## Pt2Se6Sn (P-3m1), S on the Se site (site 2 of 3), 1 in every 24 substituted
PBE+D3(BJ) results
density of states within about 0.4 eV of the Fermi energy: 0.208 states/eV per atom

## zircon-type BiO4V(110) surface, film thickness 10.5 Å
vdW-DF results
theoretical min. direct gap: 2.541 eV

## AuCuNi4Sn2 (R-3m), Co on the Ni site (next to 3 Au, 1 Cu, 6 Ni and 4 Sn), 25% Co doping
DFT (r2SCAN) results
density of states within about 0.4 eV of the Fermi energy: 0.703 states/eV per atom

## Co3NiPtCu3Al8 (Pmm2)
MACE-MPA-0 (machine-learned potential) results
bulk modulus B_0: 165 GPa

## HfSeTe (P3m1)
vdW-DF2 results
density of states within about 0.2 eV of the Fermi energy: 0.182 states/eV per atom
Fermi-surface average of v_F: 3.858 10⁵ m/s

## ordered Si0.5Sn0.5(0001) surface (P-6m2), H-passivated thin film, t = 7.0 Å
DFT (PBE) results
theoretical min. direct gap: 0.412 eV

## Si7Ge5N16 (P1), Al substituting for Ge (site 1 of 5), 1 in 5
DFT (PBEsol) results
substitutional energy: -0.77 eV

## AgC2N2Rb (R-3)
revPBE results
electron effective mass m*: 1.06 m0

## LaYTaNbO8 (C2)
DFT (LDA) results
remark: doubtful
electron effective mass m*: 1.43 m0

## WC-type NNb(11-20) surface, film thickness 8.8 Å
DFT (LDA) results
average nearest-neighbor distance ⟨d_NN⟩: 2.130 Å
film thickness (nucleus to nucleus): 7.113 Å
minimum distance between any two atoms: 2.032 Å

## ordered Ge0.5Si0.5O2(110) surface (C2221), film thickness 10.2 Å
DFT (PBE) results
ionization potential: 8.36 eV

## Li3Sb (Fm-3m), (110) surface, 18.5 Å film
optB88-vdW results
ionization potential: 4.09 eV
measured: Li3Sb (α, Na3As type, P63/mmc): ionisation energy = 3.9 eV (photoemissive threshold)